DFT results

Calculations on the (100) surface of MgInAl (space group P4/nmm) (6.2 Å film) with DFT (LDA) (remark: doubtful: it includes the strain energy of another functional's geometry) yield a surface energy of 0.68 J/m². Calculations on an iodine-on-selenium substitution (next to 2 Ca and 4 La) in CaLa3Se4 (space group No. 65) (substitution level 1/16) with DFT (LDA) yield a density of states within about 0.4 eV of the Fermi level of 0.472 states/eV per atom. With DFT-HSE06, we obtain for B6CrTa2 (space group No. 191) a density of states within about 0.4 eV of the Fermi level of 0.178 states/eV per atom, a spin polarisation near the Fermi level of -2.10 % and a largest spin moment on one atom of 2.823 μB. With MACE-MPA-0 (machine-learned potential), we obtain for a silver-on-ruthenium substitution in NiRhRuTa (space group No. 47) (substitution level 1/8) a substitution energy of 0.99 eV. Calculations on Ca2P3Pt7Zn (space group No. 119) with DFT-PBEsol yield a density of states within about 0.4 eV of the Fermi level of 0.324 states/eV per atom. Calculations on a ruthenium-on-rhodium substitution in Heusler CuRh2Sn (space group No. 225) (substitution level 1/16) with DFT-HSE06 yield a substitution energy of 1.25 eV. With r2SCAN+D3(BJ), we obtain for S7SeSn3Zr (space group No. 6) a theoretical widest gap near the Fermi level of 0.668 eV and a theoretical gap between filled and empty levels of 0.668 eV. With PBEsol+DMFT, we obtain for CsSe2V (space group No. 15) a largest lasting moment of a d shell in the paramagnet of 1.366 μB, a largest instantaneous moment of a d shell of 2.167 μB and a mass enhancement of the quasiparticles of 3.156.